Compound, System, Method, Remark, Result
bare Rh(111), "ordered monolayer of the carboxylic acid C7H5F9O2 (R-COOH → RCOO* + ½ H2, R = 1H,1H,2H,2H-perfluorohexyl), 3.22 molecules per nm², 2 per cell", r2SCAN+rVV10 on rev-vdW-DF2 geometries, not checked against measurements, "reaction energy per molecule (from the uncoated surface and the gas, negative if favourable) -1.54 eV; work function of the uncoated surface 5.25 eV"
clean nickel (111) surface, "ordered monolayer of the amine C8H19N (R-NH2 → RNH2*, R = octyl), Γ = 5.5 molecules nm⁻², 2/cell", BEEF-vdW on rev-vdW-DF2 geometries, not checked against measurements; not every molecule is bonded to the surface, "reaction energy per molecule (from the uncoated surface and the gas, negative if favourable) -0.94 eV"
clean ruthenium (10-10) surface, "ordered monolayer of the carboxylic acid C5H10O2 (R-COOH → RCOO* + ½ H2, R = butyl), Γ = 3.49 molecules nm⁻², 2/cell", r2SCAN+rVV10 on rev-vdW-DF2 geometries, not checked against measurements, "reaction energy per molecule (from the uncoated surface and the gas, negative if favourable) -2.20 eV; work function of the uncoated surface 4.83 eV"
bare AlN(10-10), "ordered monolayer of the phosphonic acid C12H11O3P (R-PO(OH)2 → RPO3H* + H*, R = biphenyl-4-yl, H* on a surface anion), 4.32 molecules per nm², 2 per cell", rev-vdW-DF2, "not checked against measurements; protons moved, so the layer isn't quite the equation's product; the molecules pull a cation off the surface, and may etch it", "reaction energy per molecule (from the uncoated surface and the gas, negative if favourable) -6.11 eV; reaction energy per area (from the uncoated surface and the gas, negative if favourable) -26.4 eV/nm²"
bare MgO(100), "ordered monolayer of the alcohol C4H10O (R-OH → RO* + H*, R = butyl, H* on a surface anion), 3.25 molecules per nm², 2 per cell", optB88-vdW on rev-vdW-DF2 geometries, "not checked against measurements; protons moved, so the layer isn't quite the equation's product", "reaction energy per molecule (from the uncoated surface and the gas, negative if favourable) -1.23 eV"
clean silver (111) surface, "ordered monolayer of the thiol C11H24OS (R-SH → RS* + ½ H2, R = 11-hydroxyundecyl), Γ = 3.97 molecules nm⁻², 2/cell", rev-vdW-DF2, not checked against measurements; without the metal adatoms that real thiolates bind, "reaction energy per molecule (from the uncoated surface and the gas, negative if favourable) -1.63 eV; reaction energy per area (from the uncoated surface and the gas, negative if favourable) -6.5 eV/nm²"
bare monoclinic ZrO2(-111), "ordered monolayer of the alcohol C10H5F17O (R-OH → RO* + H*, R = 1H,1H,2H,2H-perfluorodecyl, H* on a surface anion), 3.38 molecules per nm², 3 per cell", r2SCAN+rVV10 on rev-vdW-DF2 geometries, "not checked against measurements; protons moved, so the layer isn't quite the equation's product", "reaction energy per molecule (from the uncoated surface and the gas, negative if favourable) -2.28 eV"
bare (110)-oriented RuAl surface, "ordered monolayer of the carboxylic acid C3H6O2 (R-COOH → RCOO* + ½ H2, R = ethyl), Γ = 3.99 molecules nm⁻², 1/cell", BEEF-vdW on rev-vdW-DF2 geometries, not checked against measurements; r2SCAN+rVV10's magnetism here may be an artefact, "reaction energy per molecule (from the uncoated surface and the gas, negative if favourable) -1.14 eV; work function of the uncoated surface 4.91 eV"
"(0001) face of 4H-SiC fully covered with OH, one on each surface Si atom", "ordered monolayer of the aminosilane C16H37NSi (O-H* + R-SiMe2(NMe2) → O-SiMe2R* + HNMe2, R = dodecyl), Γ = 2.04 molecules nm⁻², 1/cell", r2SCAN+rVV10 on rev-vdW-DF2 geometries, not checked against measurements; on the hexagonally stacked one of this polytype's two terraces, "reaction energy per molecule (from the uncoated surface and the gas, negative if favourable) -1.20 eV"
clean wz-ZnO(10-10) surface, "ordered monolayer of the sulfonic acid C4H10O3S (R-SO3H → RSO3* + H*, R = butyl, H* on a surface anion), Γ = 3.98 molecules nm⁻², 2/cell", BEEF-vdW on rev-vdW-DF2 geometries, not checked against measurements, "reaction energy per molecule (from the uncoated surface and the gas, negative if favourable) -2.47 eV"
clean copper (100) surface, "ordered monolayer of C6H6O (R-OH → RO* + ½ H2, R = phenyl), Γ = 3.94 molecules nm⁻², 2/cell", optB88-vdW on rev-vdW-DF2 geometries, not checked against measurements, "reaction energy per molecule (from the uncoated surface and the gas, negative if favourable) -0.99 eV"
bare Au(111), "ordered monolayer of the phosphonic acid C11H23O3P (R-PO(OH)2 → RPO3H* + ½ H2, R = undec-10-enyl), 3.92 molecules per nm², 2 per cell", optB88-vdW on rev-vdW-DF2 geometries, not checked against measurements; without the herringbone reconstruction, "reaction energy per molecule (from the uncoated surface and the gas, negative if favourable) -1.64 eV"